Relaxed structures from a DFT study of Al(CH3CH(CH2)CH3)2(EtCp) adsorbed on Al-terminated NiAl(100)

They can include metastable forms and reference structures, such as a clean host or a free molecule. Learned potentials proposed many of the starting structures, and made any amorphous part.

A slab (Al73C15H27Ni54), relaxed in rev-vdW-DF2 with the first 72 atoms held:
169
Lattice="12.2214 0 0 0 12.2214 0 0 0 30" pbc="T T F"
Al 2.037 0 6
Al 6.111 0 6
Al 10.184 0 6
Al 0 2.037 6
Al 4.074 2.037 6
Al 8.148 2.037 6
Al 2.037 4.074 6
Al 6.111 4.074 6
Al 10.184 4.074 6
Al 0 6.111 6
Al 4.074 6.111 6
Al 8.148 6.111 6
Al 2.037 8.148 6
Al 6.111 8.148 6
Al 10.184 8.148 6
Al 0 10.184 6
Al 4.074 10.184 6
Al 8.148 10.184 6
Ni 0 0 7.44
Ni 4.074 0 7.44
Ni 8.148 0 7.44
Ni 2.037 2.037 7.44
Ni 6.111 2.037 7.44
Ni 10.184 2.037 7.44
Ni 0 4.074 7.44
Ni 4.074 4.074 7.44
Ni 8.148 4.074 7.44
Ni 2.037 6.111 7.44
Ni 6.111 6.111 7.44
Ni 10.184 6.111 7.44
Ni 0 8.148 7.44
Ni 4.074 8.148 7.44
Ni 8.148 8.148 7.44
Ni 2.037 10.184 7.44
Ni 6.111 10.184 7.44
Ni 10.184 10.184 7.44
Al 2.037 0 8.881
Al 6.111 0 8.881
Al 10.184 0 8.881
Al 0 2.037 8.881
Al 4.074 2.037 8.881
Al 8.148 2.037 8.881
Al 2.037 4.074 8.881
Al 6.111 4.074 8.881
Al 10.184 4.074 8.881
Al 0 6.111 8.881
Al 4.074 6.111 8.881
Al 8.148 6.111 8.881
Al 2.037 8.148 8.881
Al 6.111 8.148 8.881
Al 10.184 8.148 8.881
Al 0 10.184 8.881
Al 4.074 10.184 8.881
Al 8.148 10.184 8.881
Ni 0 0 10.321
Ni 4.074 0 10.321
Ni 8.148 0 10.321
Ni 2.037 2.037 10.321
Ni 6.111 2.037 10.321
Ni 10.184 2.037 10.321
Ni 0 4.074 10.321
Ni 4.074 4.074 10.321
Ni 8.148 4.074 10.321
Ni 2.037 6.111 10.321
Ni 6.111 6.111 10.321
Ni 10.184 6.111 10.321
Ni 0 8.148 10.321
Ni 4.074 8.148 10.321
Ni 8.148 8.148 10.321
Ni 2.037 10.184 10.321
Ni 6.111 10.184 10.321
Ni 10.184 10.184 10.321
Al 10.177 4.071 11.738
Al 8.135 6.11 11.745
Al 6.129 0.003 11.776
Al 10.169 0 11.783
Al 4.078 2.036 11.765
Al 8.137 2.026 11.776
Al 12.219 2.035 11.76
Al 2.038 4.094 11.78
Al 6.109 4.068 11.768
Al 0.003 6.134 11.759
Al 4.072 6.108 11.78
Al 2.043 8.146 11.793
Al 6.103 8.152 11.78
Al 10.213 8.158 11.767
Al 0.005 10.18 11.812
Al 4.073 10.16 11.783
Al 8.155 10.19 11.788
Al 2.028 12.211 11.775
Ni 4.075 12.214 13.125
Ni 0.011 0.01 13.238
Ni 2.063 2.039 13.215
Ni 10.163 2.074 13.231
Ni 8.173 4.088 13.19
Ni 12.173 4.101 13.167
Ni 10.153 6.097 13.171
Ni 8.201 8.108 13.199
Ni 6.085 10.24 13.24
Ni 8.112 0.013 13.333
Ni 6.083 1.997 13.27
Ni 4.084 4.006 13.257
Ni 6.143 6.11 13.265
Ni 1.997 6.165 13.289
Ni 0.067 8.155 13.315
Ni 2.06 10.162 13.261
Ni 10.201 10.172 13.286
Ni 4.026 8.14 13.354
Al 4.076 6.04 14.54
Al 10.197 0.03 14.59
Al 0.007 2.077 14.566
Al 8.134 2.076 14.616
Al 1.993 4.078 14.599
Al 6.147 4.052 14.569
Al 10.174 4.09 14.63
Al 8.167 6.102 14.63
Al 12.153 6.081 14.576
Al 10.214 8.122 14.599
Al 6.153 8.182 14.554
Al 8.136 10.143 14.601
Al 2.035 0.016 14.654
Al 4.055 2.016 14.727
Al 0.003 10.22 14.737
Al 4.073 10.205 14.698
Al 6.075 0.002 14.769
Al 2.041 8.162 14.876
C 5.043 12.172 16.54
C 2.611 0.339 16.58
C 3.976 1.1 16.56
C 4.238 10.831 16.624
H 1.659 6.621 16.7
C 1.843 7.698 16.914
H 4.707 7.748 16.928
H 1.837 0.944 17.09
H 5.512 3.519 17.091
Al 1.139 10.227 17.11
H 4.794 10.071 17.198
H 0.841 7.984 17.311
H 10.279 11.107 17.269
C 2.891 11.202 17.257
H 5.724 0.054 17.406
H 4.119 6.111 17.351
H 10.686 8.542 17.414
C 4.217 7.153 17.715
C 4.096 2.013 17.792
H 3.248 2.724 17.785
H 6.283 2.148 17.913
C 5.396 2.8 17.927
C 2.852 7.727 18.087
H 3.016 8.773 18.409
C 10.075 11.088 18.356
H 3.041 11.354 18.355
C 10.495 8.611 18.502
H 8.993 10.925 18.488
H 4.894 7.129 18.584
H 3.965 1.387 18.7
H 9.422 8.417 18.658
H 10.324 12.084 18.757
H 5.417 3.385 18.859
C 0.187 10.248 18.871
H 2.154 5.885 19.014
H 11.061 7.802 18.99
C 10.901 9.99 19.028
C 2.28 6.948 19.28
H 0.423 11.263 19.254
H 0.756 9.565 19.531
H 1.296 7.335 19.583
H 10.655 10.012 20.108
H 2.951 7.004 20.151
